Calculated properties

According to one-shot HSE06 on r2SCAN+rVV10 orbitals and geometries, a vacuum-separated Hf0.5Zr0.5O2 (001) slab containing 6 cation layers and constructed from the monoclinic structure (space group P21/c) (Hf and Zr planes interleaved one by one, +3% applied biaxial strain, both faces bare) (remark: not checked against measurements) has a surface energy (mean of both faces, relative to the equally strained crystal) of 1.50 J/m², an energy relative to the bulk monoclinic (P21/c) phase without strain of 525.4 meV per cation and an energy of the equally strained crystal that it was cut from relative to the bulk monoclinic (P21/c) phase without strain of 85.4 meV per cation.
According to r2SCAN+rVV10, a vacuum-separated ZrO2 (010) slab containing 6 cation layers and constructed from the monoclinic structure (space group P21/c) (2×1 in-plane supercell, unpassivated) (remark: not checked against measurements) has a surface energy (mean of both faces) of 1.60 J/m², an energy relative to the bulk monoclinic (P21/c) phase of 446.5 meV per cation and a magnitude of the difference between its faces' vacuum levels of 0.00 eV.
At the LDA on r2SCAN+rVV10 geometries level, a vacuum-separated HfO2 (100) slab containing 6 cation layers and constructed from the monoclinic structure (space group P21/c) (relaxed in-plane lattice parameters, as-cut surface areas, clean surfaces) (remark: not checked against measurements) shows a surface energy (mean of both faces) of 2.03 J/m², an energy relative to the bulk monoclinic (P21/c) phase of 574.7 meV per cation and a magnitude of the difference between its faces' vacuum levels of 0.00 eV.